GLLB-SC run on MgCd2HgTe4 (space group I-42m) finished: electron effective mass = 0.11 m0
r2SCAN run on half-Heusler ZrCoAs finished: electron effective mass = 2.23 m0
PBEsol+D3 run on SbN2F5 (space group Immm) (remark: doubtful: it relaxed to a cell whose proportions differ from the given one's by over 8%) finished: electron effective mass = 1.53 m0
PBEsol run on ZrV2O4 (space group Imma) (remark: doubtful) finished: electron effective mass = 0.46 m0
MS-B86bl run on RbKSe (space group P42/mmc) finished: electron effective mass = 0.36 m0
r2SCAN run on HgZnCdSe3 (space group Cc) finished: electron effective mass = 0.06 m0
r²SCAN+rVV10 run on Lu2ScBiO6 (space group R3) finished: electron effective mass = 1.97 m0
LDA run on ZnAlPTe (space group R3m) finished: electron effective mass = 0.34 m0
TASK run on KLuO2 (space group P63/mmc) finished: electron effective mass = 0.73 m0
r2SCAN run on SnHg4Se5 (space group I-4) finished: electron effective mass = 1.02 m0
optB88-vdW run on InAsS4 (space group I-4) finished: electron effective mass = 0.91 m0
LDA (VWN) run on RbBeSb (space group P-6m2) finished: electron effective mass = 0.24 m0
PBEsol run on K5H4I (space group Immm) (remark: doubtful) finished: electron effective mass = 0.69 m0
PBEsol run on Mg2Zn3STe4 (space group R3m) finished: electron effective mass = 0.12 m0
r2SCAN run on SrSnSSe (space group Pmm2) finished: electron effective mass = 0.31 m0
HSE06+D3(BJ) run on Hg3Sb2Br2 (space group P-1) (remark: doubtful: the gap is so narrow that the bands may be inverted) finished: electron effective mass = 0.12 m0
r2SCAN run on LiTiRhSn (space group F-43m) finished: electron effective mass = 0.91 m0
PBEsol run on Rb4SeTe (space group R-3m) finished: electron effective mass = 0.30 m0
HSE06 run on MgSn3O4 (space group Pmm2) finished: electron effective mass = 0.39 m0
TASK run on GeSnTeSe (space group Cm) finished: electron effective mass = 0.19 m0
PBEsol run on BAl4As4Sb (space group Imm2) (remark: doubtful: the gap is so narrow that the bands may be inverted) finished: electron effective mass = 0.23 m0
LDA run on SrPbF6 (space group P312) finished: electron effective mass = 0.94 m0
PBEsol run on MgSb2O6 (space group C2/m) finished: electron effective mass = 0.28 m0
HSE06 run on MgZn4S4Te (space group R3m) finished: electron effective mass = 0.20 m0